DFT results

Co3Pt (I4/mmm), -1.5% uniaxial strain along [001]
functional: r²SCAN
calculated band gap: 0.00 eV

Ti3Pt3Ge2Si (No. 44), +0.8% isotropic strain within the (001) plane
functional: HSE06
calculated band gap: 1.62 eV

Sr5N2Se2 (No. 12), 4 GPa
functional: N12-SX
calculated band gap: 1.65 eV

Mg3AuAg2 (P4/mmm)
functional: M06-SX
calculated band gap: 0.00 eV

Au8Zn2In (No. 12)
functional: HSE06
calculated band gap: 0.00 eV

KAlSiO4 (I-4)
functional: HSE06
calculated band gap: 6.40 eV

Ru5CoAl6 (No. 65)
functional: rev-vdW-DF2
calculated band gap: 0.00 eV

NbSn2Se2S4 (No. 12), -1.5% isotropic strain within the (001) plane
functional: HSE06+D3(BJ)
calculated band gap: 0.00 eV

K2MnGeF6 (No. 148), +2% isotropic strain within the (0001) plane
functional: WC
calculated band gap: 2.19 eV

TiMnCoSn (F-43m)
functional: BEEF-vdW
calculated band gap: 0.00 eV

Sr2MgSn3 (No. 8)
functional: r2SCAN+SOC
calculated band gap: 0.00 eV

ScMo2AlIn3 (Cmmm), Cmmm order with 25% unlike pairs
functional: HSE06
calculated band gap: 0.00 eV

MgMnH6 (P312)
functional: PBEsol+DMFT
remark: not the ground state
calculated band gap: 0.72 eV

Sr2CuCrO3S (Pmmn), spins up-up-down-down
functional: PBEsol+U
calculated band gap: 1.67 eV

RhCu2Al4 (C2/m)
functional: HSE06
calculated band gap: 0.00 eV

BC8 carbon
functional: GGA-PBEsol
calculated band gap: 2.28 eV
measured: C (diamond, Fd-3m): band gap = 5.33 eV